Simulation summary

Compound & System & Method & Remark & Thermochemical threshold E$_{th}$(0 K) [eV] \\
\hline
gas-phase dissociative electron attachment e⁻ + MoO2Cl(NMe2) → MoOCl(NMe2)⁻ + O & - & B2GP-PLYP-D3(BJ)//ωB97X-D3(BJ) & not checked against measurements & 5.57 \\
the gas-phase dissociative electron attachment e⁻ + CF2BrCF2Br → CF2BrCFBr + F⁻ & parent molecule: 1,2-dibromotetrafluoroethane & r2SCAN-D4//ωB97X-D3(BJ) & not checked against measurements & 1.44 \\
gas-phase dissociative ionization e⁻ + Ge(OEt) → Ge + OEt⁺ (rearranged) + 2 e⁻ & - & ωB97M-V//ωB97X-D3(BJ) & not checked against measurements; an atom's spin-orbit lowering may be too small & 9.89 \\
gas-phase ion-pair formation e⁻ + As(vinyl)2 → As(vinyl)⁻ + C2H3⁺ + e⁻ & - & PBE0-D3(BJ)//ωB97X-D3(BJ) & not checked against measurements & 10.74 \\
reaction Ag(NH$_3$)(g) + e⁻ → Ag⁻(g) + NH$_3$⁺(g) + e⁻ & - & PBE0-D3(BJ)//ωB97X-D3(BJ) & not checked against measurements & 9.14 \\
gas-phase dissociative electron attachment e⁻ + MoMeF3 → MoF3⁻ + CH3 & - & ωB97M-V//ωB97X-D3(BJ) & not checked against measurements; a ground state's spin is unsure & 1.06 \\
the gas-phase ion-pair formation e⁻ + GaH2(NH2) → GaH2⁺ + NH2⁻ + e⁻ & - & CCSD(T)//ωB97X-D3(BJ) & not checked against measurements & 10.32 \\
gas-phase ion-pair formation e⁻ + 2-C5F8 → CF3CFCCCF3⁺ + F⁻ + e⁻ & parent molecule: octafluoro-2-pentyne & ωB97M-V//ωB97X-D3(BJ) & not checked against measurements & 10.37 \\